DFT results

Calculations on the aqueous oxidation of the Ge-H bond of Ge(SiH₃)₃-H (a SiGe cluster model) by peracetic acid with HF (one-step oxidation by 1 molar preassociated etchant with 3 added explicit waters) with r2SCAN-D4/SMD//B3LYP-D4 (remark: this method missed its lab check; B3LYP-D4 and ωB97M-V disagree, so the saddle may be misplaced; ωB97M-V's barriers for Ge and SiGe are far above those from measured etch rates) yield a maximum Gibbs energy rise from the reactants or any minimum to a later transition state at 25 °C of 63.6 kJ mol⁻¹ and a decadic logarithm of the Eyring–Polanyi rate per bond in s⁻¹ at 25 °C with the pre-formed etchant complex at 1 mol dm⁻³ of 1.6.

With r2SCAN-D4/SMD//B3LYP-D4, we obtain for NH₂O⁻ attack on a GeH(OH)₂-SiH₃ cluster representing SiGe with Ge–Si bond rupture in aqueous medium (plus 3 explicit H2O, etchant conc. 1 M, proceeding associatively) (remark: this method missed its lab check; ωB97M-V's barriers for Ge and SiGe are far above those from measured etch rates) a maximum Gibbs energy rise from the reactants or any minimum to a later transition state at 25 °C of 92.5 kJ mol⁻¹ and a log10 of the pseudo-first-order Eyring rate constant per bond in s⁻¹ at 25 °C and 1 mol/L etchant of -3.4.

With ωB97M-V/SMD//B3LYP-D4, we obtain for Ga–N bond cleavage in Ga(OH)F(H₂O)-NHGa(OH)₂(H₂O) (a cluster model of GaN) by HF together with H₃O⁺ in aqueous solution (3 more waters included explicitly, 1 mol dm⁻³ etchant with its components already associated, metal first takes up the new ligand) (remark: this method missed its lab check; the metal has fewer neighbors than in many solids, so may react far more easily than its film; the metal may hold too few waters; ωB97M-V's barriers on metals are below measured ones; forms with a further bridge, which can be much lower, were left out) a maximum Gibbs energy rise from the reactants or any minimum to a later transition state at 25 °C of 73.1 kJ mol⁻¹ and a decadic logarithm of the Eyring–Polanyi rate per bond in s⁻¹ at 25 °C with the pre-formed etchant complex at 1 mol dm⁻³ of 0.0.

With LC-ωPBE-D3(BJ)/SMD//B3LYP-D4, we obtain for aqueous-phase HF₂⁻ attack cleaving the B–O linkage of a B(OH)₂-OSi(OH)₃ cluster representing borosilicate glass (plus 6 explicit H2O, etchant conc. 1 M, proceeding associatively) (remark: this method missed its lab check) a maximum Gibbs energy rise from the reactants or any minimum to a later transition state at 25 °C of 35.4 kJ mol⁻¹ and a log10 of the pseudo-first-order Eyring rate constant per bond in s⁻¹ at 25 °C and 1 mol/L etchant of 6.6.

With r2SCAN-D4/SMD//B3LYP-D4, we obtain for HF-induced rupture of the Zn–O bond of Zn(OH)(H₂O)₂–OZn(OH)(H₂O)₂ in aqueous medium (cluster representing an oxide of In, Ga, Zn or Sn, like IGZO or ITO) (3 additional explicit waters, etchant concentration 1 mol L⁻¹, via initial coordination of the entering ligand to the metal, not the lowest route located) (remark: this method missed its lab check; the metal has fewer neighbors than in many solids, so may react far more easily than its film; the metal may hold too few waters; ωB97M-V's barriers on metals are below measured ones; forms with a further bridge, which can be much lower, were left out) a maximum Gibbs energy rise from the reactants or any minimum to a later transition state at 25 °C of 22.3 kJ mol⁻¹.

Calculations on the aqueous cleavage of the Ge-Si bond of Ge(SiH3)(OH)2-SiH3 (a cluster model of SiGe) by OH⁻ (4 further explicit waters, etchant at 1 mol/L, associative path) with ωB97M-V/C-PCM//B3LYP-D4 (remark: this method missed its lab check; ωB97M-V's barriers for Ge and SiGe are far above those from measured etch rates) yield a maximum Gibbs energy rise from the reactants or any minimum to a later transition state at 25 °C of 63.9 kJ mol⁻¹ and a log10 of the pseudo-first-order Eyring rate constant per bond in s⁻¹ at 25 °C and 1 mol/L etchant of 1.6.

Calculations on Ge–Si bond cleavage in Ge(OH)₃-SiH₃ (SiGe cluster model) by HF₂⁻ and NH₄⁺ in aqueous solution (with 3 extra waters treated explicitly, 1 mol L⁻¹ preassembled etchant, via an associative path other than the lowest path identified) with LC-ωPBE-D3(BJ)/SMD//B3LYP-D4 (remark: this method missed its lab check; ωB97M-V's barriers for Ge and SiGe are far above those from measured etch rates) yield a maximum Gibbs energy rise from the reactants or any minimum to a later transition state at 25 °C of 180.7 kJ mol⁻¹.

With ωB97M-V/C-PCM//B3LYP-D4, we obtain for the aqueous oxidation of the Si-Sb bond of SiH2(OH)-SbH2 (a cluster model of antimony-doped silicon) by H2SO5 (3 additional explicit waters, 1 M preassociated etchant, alternative (not the lowest) path, multistep oxidation) (remark: this method missed its lab check) a maximum Gibbs energy rise from the reactants or any minimum to a later transition state at 25 °C of 88.0 kJ mol⁻¹.

With LC-ωPBE-D3(BJ)/SMD//B3LYP-D4, we obtain for the Si-H bond of SiH₂(NH₂)-H, a model cluster for hydrogen-rich nitride or polysilazane, oxidized by aqueous HO₂⁻ (1 M etchant, 3 extra explicit solvent waters, competing path to the lowest found, oxidation in multiple steps) (remark: this method missed its lab check; rough, as a constrained structure stands in for a saddle) a maximum Gibbs energy rise from the reactants or any minimum to a later transition state at 25 °C of 112.5 kJ mol⁻¹.

With PBE0-D3(BJ)/SMD//B3LYP-D4, we obtain for the aqueous cleavage of the Al-N bond of Al(OH)F(H2O)-NHAl(OH)2(H2O) (a cluster model of AlN) by HCl (3 further explicit waters, etchant at 1 mol/L, its parts already together, a path on which the metal first binds the new group) (remark: this method missed its lab check; the metal has fewer neighbors than in many solids, so may react far more easily than its film; the metal may hold too few waters; ωB97M-V's barriers on metals are below measured ones; forms with a further bridge, which can be much lower, were left out) a maximum Gibbs energy rise from the reactants or any minimum to a later transition state at 25 °C of 84.4 kJ mol⁻¹ and a decadic logarithm of the Eyring–Polanyi rate per bond in s⁻¹ at 25 °C with the pre-formed etchant complex at 1 mol dm⁻³ of -2.0.

Calculations on the aqueous cleavage of the Si-O bond of Si(OH)3-OPO(OH)2 (a cluster model of phosphosilicate glass) by OH⁻ with N(CH3)4⁺ (microsolvated by 3 additional H2O, c(preassociated etchant) = 1 mol/L, associative path) with LC-ωPBE-D3(BJ)/SMD//B3LYP-D4 (remark: this method missed its lab check) yield a maximum Gibbs energy rise from the reactants or any minimum to a later transition state at 25 °C of 51.6 kJ mol⁻¹ and a decadic logarithm of the Eyring–Polanyi rate per bond in s⁻¹ at 25 °C with the pre-formed etchant complex at 1 mol dm⁻³ of 3.8.

With ωB97M-V/C-PCM//B3LYP-D4, we obtain for Ti–O bond cleavage in TiF₃-OTi(OH)₃ (a cluster model of TiO₂) by H₃PO₄ in aqueous solution (3 additional explicit waters, etchant concentration 1 mol L⁻¹, via initial coordination of the entering ligand to the metal, not the lowest route located) (remark: this method missed its lab check; the metal has fewer neighbors than in many solids, so may react far more easily than its film; the metal may hold too few waters; ωB97M-V's barriers on metals are below measured ones; forms with a further bridge, which can be much lower, were left out) a maximum Gibbs energy rise from the reactants or any minimum to a later transition state at 25 °C of 57.6 kJ mol⁻¹.

Calculations on water attack on cluster-modeled SnO₂ (Sn(OH)₃-OSn(OH)₃) with Sn-O bond rupture in aqueous solution (hydrolytic cleavage in neat water with 6 additional explicit waters) with ωB97M-V/SMD//B3LYP-D4 (remark: this method missed its lab check; a structure keeps a stray imaginary mode; the metal has fewer neighbors than in many solids, so may react far more easily than its film; the metal may hold too few waters; ωB97M-V's barriers on metals are below measured ones; forms with a further bridge, which can be much lower, were left out) yield a maximum Gibbs energy rise from the reactants or any minimum to a later transition state at 25 °C of 56.9 kJ mol⁻¹ and a log10 of the Eyring rate constant per bond (s⁻¹) in pure water at 25 °C of 2.8.

With r2SCAN-D4/SMD//B3LYP-D4, we obtain for the aqueous oxidation of the Ge-Ge bond of Ge(OGeH3)3-GeH3 (a cluster model of germanium under its native oxide) by peracetic acid (3 extra explicit H2O, [etchant] = 1 M, multistep oxidation pathway) (remark: this method missed its lab check; B3LYP-D4 and ωB97M-V disagree, so the saddle may be misplaced; ωB97M-V's barriers for Ge and SiGe are far above those from measured etch rates) a maximum Gibbs energy rise from the reactants or any minimum to a later transition state at 25 °C of 68.7 kJ mol⁻¹ and a log10 of the pseudo-first-order Eyring rate constant per bond in s⁻¹ at 25 °C and 1 mol/L etchant of 0.8.

With LC-ωPBE-D3(BJ)/SMD//B3LYP-D4, we obtain for the aqueous cleavage of the Ge-Ge bond of Ge(OH)3-GeH3 (a cluster model of germanium) by HF with H3O⁺ (3 further explicit waters, etchant at 1 mol/L, its parts already together, associative path) (remark: this method missed its lab check; ωB97M-V's barriers for Ge and SiGe are far above those from measured etch rates) a maximum Gibbs energy rise from the reactants or any minimum to a later transition state at 25 °C of 195.3 kJ mol⁻¹ and a decadic logarithm of the Eyring–Polanyi rate per bond in s⁻¹ at 25 °C with the pre-formed etchant complex at 1 mol dm⁻³ of -21.4.

Calculations on the cleavage of the Si–N bond of the silicon nitride cluster model Si(NH₂)₂(OH)-NHSiH₃ by H₃PO₄ in aqueous solution (microsolvated by 2 additional waters, etchant at 1 mol L⁻¹, second alternative to the lowest-energy path found, associative mechanism) with ωB97M-V/SMD//B3LYP-D4 (remark: this method missed its lab check; rough, as a constrained structure stands in for a saddle; ωB97M-V's Si-N barriers are far below those from measured etch rates) yield a maximum Gibbs energy rise from the reactants or any minimum to a later transition state at 25 °C of 61.5 kJ mol⁻¹.

Calculations on wet etching of the Si-N bond in SiF₂-NH of the ring cluster SiF₂NH(SiH₂NH) (silicon nitride model) by HF and H₃O⁺ (with 3 extra waters treated explicitly, 1 mol L⁻¹ preassembled etchant, via an associative path other than the lowest path identified) with LC-ωPBE-D3(BJ)/SMD//B3LYP-D4 (remark: this method missed its lab check; a structure keeps a stray imaginary mode; ωB97M-V's Si-N barriers are far below those from measured etch rates) yield a maximum Gibbs energy rise from the reactants or any minimum to a later transition state at 25 °C of 36.1 kJ mol⁻¹.

Calculations on Si–Ge bond cleavage in Si(GeH₃)(OH)₂-GeH₃ (a cluster model of SiGe) by HF in aqueous solution (plus 4 explicit H2O, etchant conc. 1 M, proceeding associatively) with r2SCAN-D4/SMD//B3LYP-D4 (remark: this method missed its lab check; ωB97M-V's barriers for Ge and SiGe are far above those from measured etch rates) yield a maximum Gibbs energy rise from the reactants or any minimum to a later transition state at 25 °C of 44.7 kJ mol⁻¹ and a log10 of the pseudo-first-order Eyring rate constant per bond in s⁻¹ at 25 °C and 1 mol/L etchant of 5.0.

With ωB97M-V/SMD//B3LYP-D4, we obtain for Si–O bond cleavage in Si(OSiH₃)₂(OCH₃)-OSiH₃ (a cluster model of SiO₂) by H₃PO₄ in aqueous solution (plus 3 explicit H2O, etchant conc. 1 M, proceeding associatively) (remark: this method missed its lab check; a lower path may exist) a maximum Gibbs energy rise from the reactants or any minimum to a later transition state at 25 °C of 71.8 kJ mol⁻¹, a log10 of the pseudo-first-order Eyring rate constant per bond in s⁻¹ at 25 °C and 1 mol/L etchant of 0.2 and a log_10 of the second-order transition-state theory rate constant per bond in M⁻¹ s⁻¹ (25 °C, dilute limit) of 0.2.

With r2SCAN-D4/SMD//B3LYP-D4, we obtain for HCl-induced rupture of the Zn–O bond of Zn(OH)(H₂O)₂–OZn(OH)(H₂O)₂ in aqueous medium (cluster representing an oxide of In, Ga, Zn or Sn, like IGZO or ITO) (3 more waters included explicitly, 1 mol dm⁻³ etchant with its components already associated, metal first takes up the new ligand) (remark: this method missed its lab check; the metal has fewer neighbors than in many solids, so may react far more easily than its film; the metal may hold too few waters; ωB97M-V's barriers on metals are below measured ones; forms with a further bridge, which can be much lower, were left out) a maximum Gibbs energy rise from the reactants or any minimum to a later transition state at 25 °C of 41.9 kJ mol⁻¹ and a decadic logarithm of the Eyring–Polanyi rate per bond in s⁻¹ at 25 °C with the pre-formed etchant complex at 1 mol dm⁻³ of 5.5.

With PBE0-D3(BJ)/SMD//B3LYP-D4, we obtain for the aqueous cleavage of the Si-N bond of SiCl(OH)2-NHSiH3 (a cluster model of nitride with leftover Cl) by H2F3⁻ (plus 3 explicit H2O, etchant conc. 1 M, proceeding associatively) (remark: this method missed its lab check; ωB97M-V's Si-N barriers are far below those from measured etch rates) a maximum Gibbs energy rise from the reactants or any minimum to a later transition state at 25 °C of 37.8 kJ mol⁻¹ and a log10 of the pseudo-first-order Eyring rate constant per bond in s⁻¹ at 25 °C and 1 mol/L etchant of 6.2.

With ωB97M-V/SMD//B3LYP-D4, we obtain for the aqueous cleavage of the In-O bond of InCl2(H2O)-OIn(OH)2(H2O) (a cluster model of In2O3) by HF with H3O⁺ (3 further explicit waters, etchant at 1 mol/L, its parts already together, a path on which the metal first binds the new group) (remark: this method missed its lab check; the metal has fewer neighbors than in many solids, so may react far more easily than its film; the metal may hold too few waters; ωB97M-V's barriers on metals are below measured ones; forms with a further bridge, which can be much lower, were left out) a maximum Gibbs energy rise from the reactants or any minimum to a later transition state at 25 °C of 46.1 kJ mol⁻¹ and a decadic logarithm of the Eyring–Polanyi rate per bond in s⁻¹ at 25 °C with the pre-formed etchant complex at 1 mol dm⁻³ of 4.7.

With ωB97M-V/SMD//B3LYP-D4, we obtain for the OH⁻/N(CH₃)₄⁺ etching of the Si-H bond of the SiH₂(GeH₃)-H cluster (model for SiGe) in water (with 3 extra waters treated explicitly, 1 mol L⁻¹ preassembled etchant, via an associative path other than the lowest path identified) (remark: this method missed its lab check) a maximum Gibbs energy rise from the reactants or any minimum to a later transition state at 25 °C of 71.3 kJ mol⁻¹.

Calculations on the H₂O₂/HCl(aq) oxidation of Si(OH)₃-H (Si-H bond) (extra explicit H2O: 3, etchant: 1 M and preassociated, oxidation: multistep) with ωB97M-V/SMD//B3LYP-D4 (remark: this method missed its lab check) yield a maximum Gibbs energy rise from the reactants or any minimum to a later transition state at 25 °C of 111.8 kJ mol⁻¹ and a decadic logarithm of the Eyring–Polanyi rate per bond in s⁻¹ at 25 °C with the pre-formed etchant complex at 1 mol dm⁻³ of -6.8.

With PBE0-D3(BJ)/SMD//B3LYP-D4, we obtain for the aqueous cleavage of the Si-Si bond of SiF3-SiH2PH2 (a cluster model of phosphorus-doped silicon) by HF (plus 3 explicit H2O, etchant conc. 1 M, proceeding associatively) (remark: this method missed its lab check) a maximum Gibbs energy rise from the reactants or any minimum to a later transition state at 25 °C of 111.3 kJ mol⁻¹ and a log10 of the pseudo-first-order Eyring rate constant per bond in s⁻¹ at 25 °C and 1 mol/L etchant of -6.7.

With ωB97M-V/SMD//B3LYP-D4, we obtain for the aqueous oxidation of the Si-Si bond of SiH2(SiH3)-SiH3 (a cluster model of silicon) by H2O2 with NH3 (3 further explicit waters, etchant at 1 mol/L, its parts already together, an alternative to the lowest path found, multistep oxidation) (remark: this method missed its lab check; rough, as a constrained structure stands in for a saddle) a maximum Gibbs energy rise from the reactants or any minimum to a later transition state at 25 °C of 90.8 kJ mol⁻¹.

With ωB97M-V/C-PCM//B3LYP-D4, we obtain for the aqueous cleavage of the Sn-O bond of Sn(OH)3-OSn(OH)2CH3 (a cluster model of a tin-oxo resist) by F⁻ (3 further explicit waters, etchant at 1 mol/L, a path on which the metal first binds the new group) (remark: this method missed its lab check; the metal has fewer neighbors than in many solids, so may react far more easily than its film; the metal may hold too few waters; ωB97M-V's barriers on metals are below measured ones; forms with a further bridge, which can be much lower, were left out) a maximum Gibbs energy rise from the reactants or any minimum to a later transition state at 25 °C of 40.9 kJ mol⁻¹ and a log10 of the pseudo-first-order Eyring rate constant per bond in s⁻¹ at 25 °C and 1 mol/L etchant of 5.6.

With ωB97M-V/SMD//B3LYP-D4, we obtain for the aqueous cleavage of the Si-O bond of Si-OH at a corner of the cage Si4O6, whose other corners bear H (a cluster model of SiO2) by water (3 further explicit waters, in pure water, associative path) (remark: this method missed its lab check) a maximum Gibbs energy rise from the reactants or any minimum to a later transition state at 25 °C of 49.2 kJ mol⁻¹ and a log10 of the Eyring rate constant per bond (s⁻¹) in pure water at 25 °C of 4.2.

With ωB97M-V/C-PCM//B3LYP-D4, we obtain for Si–O bond cleavage in Si(OH)₂F-OSi(OH)₃ (a cluster model of SiO₂) by HF in aqueous solution (associative alternative to the lowest reaction path identified, at 1 M etchant with 6 more explicit waters) (remark: this method missed its lab check) a maximum Gibbs energy rise from the reactants or any minimum to a later transition state at 25 °C of 40.9 kJ mol⁻¹.

With LC-ωPBE-D3(BJ)/SMD//B3LYP-D4, we obtain for NH₃-assisted hydrolysis of the Si–O bond in Si(OH)₃–OPO(OH)₂ (PSG cluster model) in aqueous solution (plus 3 explicit H2O, etchant conc. 1 M, proceeding associatively) (remark: this method missed its lab check) a maximum Gibbs energy rise from the reactants or any minimum to a later transition state at 25 °C of 48.3 kJ mol⁻¹ and a log10 of the pseudo-first-order Eyring rate constant per bond in s⁻¹ at 25 °C and 1 mol/L etchant of 4.3.

Calculations on HO₂⁻ oxidation of the Si-Si bond in SiH₃-SiH₃, a cluster model of silicon, in water (1 M etchant, 4 extra explicit solvent waters, competing path to the lowest found, oxidation in multiple steps) with LC-ωPBE-D3(BJ)/SMD//B3LYP-D4 (remark: this method missed its lab check) yield a maximum Gibbs energy rise from the reactants or any minimum to a later transition state at 25 °C of 88.4 kJ mol⁻¹.

With LC-ωPBE-D3(BJ)/SMD//B3LYP-D4, we obtain for the aqueous cleavage of the Ge-Ge bond of GeH3-GeH3 (a cluster model of germanium) by HF2⁻ with NH4⁺ (direct mechanism with no adduct intermediate, 3 additional explicit waters, preformed etchant complex at 1 mol/L) (remark: this method missed its lab check; ωB97M-V's barriers for Ge and SiGe are far above those from measured etch rates) a maximum Gibbs energy rise from the reactants or any minimum to a later transition state at 25 °C of 157.8 kJ mol⁻¹ and a decadic logarithm of the Eyring–Polanyi rate per bond in s⁻¹ at 25 °C with the pre-formed etchant complex at 1 mol dm⁻³ of -14.9.